Calculated properties

Formula, Case, Method, Remark, "Ir 4f7/2 binding energy (referenced to the Fermi level, calibrated to one measured line) [eV]", EB(Ir 4f7/2) − EB(substrate Ir 4f7/2) [eV]
adsorbate-free Ir (111) facet, "surface Ir atom (bonded to 9 Ir, and to O of the adsorbate; 0.1 Å above the adsorbate-free surface's top heavy atom; one of 2 alike) beside the adsorbed product of the step OMe* → H2C=O* + H* (earlier: OMe is adsorbed alone), 0.98 nm⁻² coverage", RPBE ΔSCF on r2SCAN+rVV10 geometries, the product may have lower forms, 60.59, -0.22